Computed values

crystal, space group, theory, remark, cell volume per atom [Å³/atom]
KGaSe2, C2/c, PET-OMat-S+D3(BJ) (machine-learned potential), -, 28.8
stannite Cu2HgSiTe4, I-42m, PET-OMAD-S (machine-learned potential), -, 27.5
Ag2CdGeSe2Te2, P1, PET-MAD-S 1.6+D3(BJ) (machine-learned potential), -, 28.6
Sr2UNiO6, Fm-3m, GGA-PBEsol, -, 13.3
BaLaSb, I4/mmm, r²SCAN, -, 38.7
KNCO, R3m, r²SCAN, -, 19.8
ordered BaS0.8Te0.2, Immm, GGA-PBEsol, -, 34.0
In2AlP2Sb, Cm, GGA-PBEsol, doubtful: it relaxed to a cell whose proportions differ from the given one's by over 8%, 26.4